{"formula": "Y2NiIr2", "sg": "Immm", "xc": "DFT (r2SCAN)", "PDOS(E_F) of yttrium 4d orbitals per eV per atom of Y": 0.35, "PDOS(E_F) of nickel 3d orbitals per eV per atom of Ni": 0.57, "PDOS(E_F) of iridium 5d orbitals per eV per atom of Ir": 0.52}
{"formula": "Ca2RuZn2", "sg": "Immm", "xc": "DFT (r2SCAN)", "PDOS(E_F) of calcium 3d orbitals per eV per atom of Ca": 0.33, "PDOS(E_F) of ruthenium 4d orbitals per eV per atom of Ru": 0.97, "PDOS(E_F) of zinc 3d orbitals per eV per atom of Zn": 0.018}
{"formula": "SrAg6Au6", "sg": "Immm", "xc": "DFT (r2SCAN)", "PDOS(E_F) of strontium 4d orbitals per eV per atom of Sr": 0.38, "PDOS(E_F) of silver 4d orbitals per eV per atom of Ag": 0.036, "PDOS(E_F) of gold 5d orbitals per eV per atom of Au": 0.071}
{"formula": "SrCo6S8", "sg": "R-3", "xc": "DFT (r2SCAN)", "PDOS(E_F) of strontium 4d orbitals per eV per atom of Sr": 0.068, "PDOS(E_F) of cobalt 3d orbitals per eV per atom of Co": 0.90, "PDOS(E_F) of sulfur 3p orbitals per eV per atom of S": 0.24}